* reduced-density amorphous InGaZnO4 (ρ = 5.53 g cm⁻³), O atom (bonded to 2 In and 1 Ga; 3.76 Å from the defect) at an O vacancy holding one H (charge -1; as H on metal; the missing O was bonded to 2 In and 1 Ga; nearest metals In at 1.9 Å, Ga at 1.9 Å, In at 2.1 Å, Zn at 3.9 Å and Zn at 3.9 Å): LAK on r2SCAN geometries (remark: such values missed their lab check; a learned potential made the glass; metals trap two of the electrons, and in HSE06 such forms are almost never as stable as charge +1) electric quadrupole coupling constant C_Q of the O-17 nucleus 4.62 MHz